Calculated properties

formula; space group; case; method; remark; result
one Ru adatom on H/Ge(100)-(2×1) with H–Ge–Ge–H dimers; -; any adsorbate–surface reaction included; r2SCAN+rVV10; "this method missed its lab check; it reacts with the surface, and a lower structure may well be missing"; binding energy against the free atom (positive if bound) 4.10 eV
cubic BAs; F-43m; Sb on B's site, charge +1, 1 unpaired electron, no free-carrier scattering, 1e20 defects/cm³; HSE06 (partly with r2SCAN force constants) + T-matrix and Boltzmann transport; "the same calculation in r2SCAN missed its lab check on dopants that give free carriers; leaves out scattering by the defect's spin or reorientation; from a small supercell, whose images affect the defect strongly"; "mean phonon-defect scattering rate from the force-constant change alone (1.5 THz) 2.8 ns⁻¹; mean phonon-defect scattering rate from the force-constant change alone (2 THz) 42 ns⁻¹; mean phonon-defect scattering rate from the force-constant change alone (3 THz) 140 ns⁻¹; mean phonon-defect scattering rate from the force-constant change alone (4 THz) 60 ns⁻¹; mean phonon-defect scattering rate from the force-constant change alone (6 THz) 65 ns⁻¹; mean phonon-defect scattering rate from the force-constant change alone (8 THz) 48 ns⁻¹"
wurtzite GaN; P63mc; Cu on Ga's site, in its lowest form at each charge; DD-r2SCAN; not checked against measurements; "transition level above valence band (0/-1) 1.32 eV; pressure coefficient of the transition level's height above the valence band (0/-1) 9 meV/GPa; pressure coefficient of the transition level's depth below the conduction band (0/-1) 29 meV/GPa"
Si substituting for Al at the Σ3 (112)[1-10] symmetric tilt grain boundary in RuAl with the CsCl structure; -; lowest-energy site, one solute atom per 0.87 nm²; DFT (r2SCAN); the host has moments that may be an artifact; "shortest Si-Ru distance from the solute 2.50 Å; shortest Si-Al distance from the solute 2.96 Å; Bader charge of the Si solute 0.58 e; Voronoi volume of the Si solute 12.8 Å³"
Ru; No. 194; Sn substituting for Ru at the I2 intrinsic stacking fault on (0001); DFT (r2SCAN); "not checked against measurements; the reference site may not be converged"; segregation energy (on the site nearest the fault plane, negative if bound) -0.830 eV
non-crystalline In–Ga–Zn oxide with [In]:[Ga]:[Zn] = 5:1:6; -; "Zn atom (bonded to 5 O; to 4 O without the defect; 3.63 Å from the defect) at an O vacancy (charge 0; the missing O was bonded to 1 In and 3 Zn; nearest metals In at 1.5 Å, Zn at 1.5 Å, Zn at 2.4 Å, Zn at 2.9 Å and In at 3.5 Å)"; LAK on r2SCAN geometries; "such values missed their lab check; a learned potential made the glass; it may ionize in a larger cell"; quadrupole coupling C_Q of ⁶⁷Zn 15.8 MHz
S–Ge pair (neutral atoms, isolated); -; collision: head-on, energy: CM frame, electronic state: lowest found; scalar-relativistic ωB97M-V; not checked against measurements; "distance of closest approach (at 1000 eV) 0.502 Å; distance of closest approach (at 3000 eV) 0.3318 Å"
amorphous Al2O3 with 7.2 OH/nm²; -; "reaction MoCl5 → MoCl4* + Cl* at a full inhibitor layer of butylsilane (bound by SiH3(nBu) + H* → SiC4H11* + H2; 2.7 per nm²), surface cell area 1.11 nm²"; r2SCAN+rVV10; "not checked against measurements; an unconfirmed saddle; one patch of a glass that a learned potential made; the slab has a lower form"; "transition-state energy (relative to the separated reactants) -0.02 eV; activation barrier (from the adsorbed state) 1.03 eV; shift of the transition-state energy by the inhibitor (inhibited less uninhibited surface, each at its best site) 1.74 eV"
one chlorine atom adsorbed on the bare (001) face of β-phase Mo2N; -; -; rev-vdW-DF2; -; "distance to the nearest Mo atom (at its lowest site) 2.56 Å; height above the clean surface's outermost atom (at its lowest site) 1.68 Å; Bader charge (at its lowest site) -0.61 e; magnitude of its Hirshfeld spin moment (at its lowest site) 0.00 μB"
interstitial H near the Si3N4/GaN interfaces on both polar faces; -; a-Si3N4 on N-face GaN(000-1), interface 2, 0.9 Å into the Si3N4, q = +1: bonded to 1 N, q = -1: bonded to 1 Si; hybrid DFT (HSE06); one site in one model; "net spin moment (charge state -1) 0.00 μB; length of the H atom's shortest bond, to Si (charge state -1) 1.478 Å; intrinsic atomic orbital (IAO) charge of the H atom (charge state -1) -0.17 e"
gas-phase reaction TeBr2 → TeBr + Br; -; -; a collision-limit estimate on CCSD(T)//PBE0-D3(BJ); "not checked against measurements; spin-orbit coupling is treated only roughly"; "log10 of an upper bound on the high-pressure rate constant in s⁻¹ (200 °C) -5.8; log10 of an upper bound on the high-pressure rate constant in s⁻¹ (300 °C) -2.1; log10 of an upper bound on the high-pressure rate constant in s⁻¹ (400 °C) 0.5"
gas-phase dissociative ionization e⁻ + TeMeBr → TeBr⁺ + CH3 + 2 e⁻; -; -; r2SCAN-D4//ωB97X-D3(BJ); not checked against measurements; thermochemical threshold energy at 0 K 10.59 eV
4H-SiC; No. 186; point defect F_C, 4H polytype, hexagonal (h) C site, neutral, 1 unpaired electron, F relaxed off the site, 1e20 defects/cm³; HSE06 (partly with r2SCAN force constants) + T-matrix and Boltzmann transport; "the same calculation in r2SCAN missed its lab check; leaves out scattering by the defect's spin or reorientation; may not be converged in the phonon mesh; from a small supercell, whose images affect the defect strongly; rough, as a distortion around the defect is nearly unstable"; "lattice thermal conductivity at 300 K (perpendicular to c) 163 W/(m K); lattice thermal conductivity at 300 K (along c) 146 W/(m K)"
elementary step CH3* + O* → CH2* + OH* on W(110); -; -; rev-vdW-DF2; not checked against measurements; reaction energy (each species adsorbed separately) 0.86 eV
amorphous In-Ga-Zn oxide (In:Ga:Zn = 2:1:2); -; "O atom (bonded to 3 In and 1 Ga; 3.26 Å from the defect) at interstitial H (charge +1; as a hydroxyl; nearest metals In at 2.5 Å, In at 2.7 Å, In at 2.8 Å, Zn at 2.8 Å and In at 2.9 Å)"; DFT (r2SCAN); "not checked against measurements; a learned potential made the glass; includes a lasting rearrangement of the glass; without the cell's charged background, about 0.2 eV higher per unit of positive charge; with the core hole its sign may differ"; "initial-state O 1s binding-energy shift (relative to its element's mean in the defect-free film) 0.11 eV; initial-state O 1s binding-energy shift (relative to the same atom without the defect) 0.04 eV"
electron-impact ion-pair formation from gas-phase SnF2(NH2)2 producing SnF2(NH2)⁻ and NH2⁺; -; -; ωB97M-V//ωB97X-D3(BJ); not checked against measurements; thermochemical threshold energy at 0 K 10.96 eV
InP(100)-(2×2), ending in P dimers with one H each; -; etch step *In + *PH + HCl(g) + H2O(g) → *In-Cl + *PH-H + H2O(g) (HCl splitting its H-Cl bond over In and PH, with H2O as the proton's relay), 1.39 nm² supercell; rev-vdW-DF2//r2SCAN+rVV10; "not checked against measurements; a lower path may exist"; "activation barrier (from the adsorbed state) 0.67 eV; transition-state energy (relative to the separated reactants) -0.15 eV; reverse barrier (from the adsorbed products) 0.99 eV"
AlSb; No. 216; shear displacement of 1/2[1-10] across the (111) slip plane, shuffle-set slip, 10×10²⁰ conduction electrons per cubic centimeter; PBEsol on r2SCAN geometries; not checked against measurements; unstable stacking fault energy (relaxed only along the normal) 576 mJ/m²
5-layer stack of BN in Ab Bc Ab Bc Cb stacking; -; stacking listed bottom to top, anions in uppercase; r2SCAN+rVV10; not checked against measurements; "interlayer binding energy (per interface) 21.48 meV/Å²; electrostatic potential step (vacuum above minus below) 120.1 mV; out-of-plane 2D polarization (positive upward) 1.063 pC/m"
aqueous cleavage of the Si-O bond of SiF-O at a corner of the cage Si4O6, whose other corners bear H (a cluster model of SiO2) by acid hydrolysis with H3O⁺; -; 3 added explicit waters, c(etchant) = 1 mol/L, along the associative path; ωB97M-V/SMD//B3LYP-D4; "this method missed its lab check; probably too high, as the hydronium must stay beside the bond"; "Gibbs energy of the reactant complex relative to the separated reactants (25 °C) 39.5 kJ/mol; Gibbs energy of the first transition state relative to the separated reactants (Si-O forms and H transfer, 25 °C) 58.8 kJ/mol; Gibbs energy of the first intermediate relative to the separated reactants (adduct, 25 °C) 53.4 kJ/mol; Gibbs energy of the second transition state relative to the separated reactants (Si-O forms and H transfer, 25 °C) 63.7 kJ/mol; Gibbs energy of the second intermediate relative to the separated reactants (adduct, 25 °C) 47.1 kJ/mol; Gibbs energy of the third transition state relative to the separated reactants (H transfer, 25 °C) 50.8 kJ/mol"
cubic rocksalt (B1) Al0.67Sc0.33N with 12.5% boron substitution on the cation sublattice; -; zero external stress, random alloy modelled by one Al26Sc16B6N48 SQS; DFT-LDA; the same calculation in r2SCAN+rVV10 missed its lab check; energy relative to the wurtzite phase 55.5 meV per formula unit
amorphous InGaZnO4 (cooled at 270 K/ps); -; "O atom (bonded to 2 In and 1 Zn; to 3 In and 1 Zn without the defect; 2.75 Å from the defect) at an O vacancy holding one H (charge +1; as H on metal; the missing O was bonded to 2 In, 1 Ga and 1 Zn; nearest metals Ga at 1.8 Å, Zn at 2.2 Å, In at 2.6 Å, In at 2.8 Å and Ga at 3.3 Å)"; DFT (r2SCAN); "not checked against measurements; a learned potential made the glass; without the cell's charged background, about 0.2 eV higher per unit of positive charge; with the core hole its sign may differ"; "initial-state O 1s binding-energy shift (relative to its element's mean in the defect-free film) -0.12 eV; initial-state O 1s binding-energy shift (relative to the same atom without the defect) 0.15 eV"
wz-CoO(0001) with 5.7 bridging OH nm⁻², as a model of the native oxide on cobalt; -; reaction O-H* + Ru(EtCp)2 → O-Ru(EtCp)* + EtCpH (Ru(EtCp)2 = bis(ethylcyclopentadienyl)ruthenium), supercell area 1.40 nm², p_gas = 10 Pa; transition-state theory on r2SCAN+rVV10; this method missed its lab check on sticking probabilities; "log10 of the prefactor of the reaction from the adsorbed state in s⁻¹ (250 °C) 12.6; log10 of the rate constant of the reaction from the adsorbed state in s⁻¹ (250 °C) -4.0"
tetragonal SnO2 (P42/mnm) doped with 8.6×10²⁰ cm⁻³ Mo (3.12% of the Sn sites); -; periodic charge-neutral doping, pristine r2SCAN lattice constants, SOC not included; LAK on r2SCAN geometries; not checked against measurements; "theoretical mean energy of the lowest majority-spin Mo d level in the gap (above the valence band edge) 1.26 eV; theoretical bottom of the lowest majority-spin Mo d level in the gap (above the valence band edge) 1.25 eV; theoretical top of the lowest majority-spin Mo d level in the gap (above the valence band edge) 1.26 eV; filling of the lowest majority-spin Mo d level in the gap 100 %; share on Mo of the lowest majority-spin Mo d level in the gap 76 %"
the reaction CH2CHCH2* → CH2CH* + CH2* on Co/Si-terminated CoSi(100); -; -; RPBE//rev-vdW-DF2; not checked against measurements; reaction energy (each species adsorbed separately) 0.43 eV
polar orthorhombic ZrO2 (space group 29) with cation-site Sr at 3.12% and compensating O vacancies on 1.56% of the O sublattice; -; biaxially strained (0%) (111) film, one Zr31SrO63 special quasi-random supercell, monodomain state, direction 1 the long axis and direction 3 the polar axis, with P measured from fluorite; r2SCAN+rVV10; not checked against measurements; piezoelectric constant d33,f of a clamped film (along its normal) -2.86 pm/V
AlN; -; point defect Ni_Al, μ_tot(q = +1) = 2 μB, μ_tot(q = 0) = 3 μB; DFT (r2SCAN); such energies were too low in their lab check; "vertical emission energy if radiative (electron capture at charge +1) 4.32 eV; vertical photoionization energy (hole release from charge +1) 0.58 eV"
O transfer from adsorbed CH2C(O)CHC(CH2)O to the Ni/Si-terminated NiSi(010) surface (unit cell with b < a < c) to give CH2CCHC(CH2)O* and O*; -; -; rev-vdW-DF2; this method missed its lab check; activation barrier from the adsorbed reactant 1.42 eV
H-passivated Si0.5Ge0.5(100)-2×1 surface with one H atom per dimer atom; -; band of the Ge-H stretch of GeH bonded to Ge and two Si (one mode per cell) at the reacting site before the step Si-H* + HfCl4 → Si-HfCl3* + HCl, 1.2 nm² surface cell; r2SCAN+rVV10; "not checked against measurements; this method's intensities are noisy on Si and Ge, and weak ones by twofold or more; one random arrangement of the alloy"; infrared intensity (per cell, field normal to the surface) 28 km/mol
Si(100)-(2×1), with one H on each dimer atom; -; etch step (*Si)2(*SiH)SiF + HCl(g) → (*Si)(*SiH)SiClF + *SiH (HCl breaking the Si-Si back bond), 1.18 nm² cell; HSE06-D3(BJ)//r2SCAN+rVV10; not checked against measurements; "adsorption energy before reaction (negative if bound) -0.30 eV; reaction energy (from the separated reactants to the product) -0.38 eV"
gaseous BCl3(thf); -; name: trichloro(tetrahydrofuran)boron; ωB97M-V//ωB97X-D3(BJ); -; "Cl 3p share of the orbital emptied by vertical ionization 100 %; root-mean-square radius of the orbital emptied by vertical ionization 2.1 Å"
bare Cu(111); -; "C atom (in C4H13AlN; bonded to 2 H, N and C) of reacted AlH3(NEtMe2) (split into C4H13AlN (on Cu) and H (on Cu)), coverage 1.14 per nm²"; r2SCAN on r2SCAN+rVV10 geometries; other products may be lower; Bader charge of C (ground state) 0.29 e